Calculated properties

1. a-In–Ga–Zn–O with cation ratio In:Ga:Zn = 2:1:1, In atom (bonded to 6 O; 3.91 Å from the defect) at an O vacancy (charge 0; the missing O was bonded to 1 In, 1 Ga and 1 Zn; nearest metals Ga at 1.5 Å, In at 1.9 Å, Zn at 2.5 Å, Ga at 3.4 Å and Zn at 3.5 Å): LAK on r2SCAN geometries (remark: such values missed their lab check, which had only other elements; a learned potential made the glass) ¹¹⁵In nuclear quadrupole coupling constant (C_Q) 226 MHz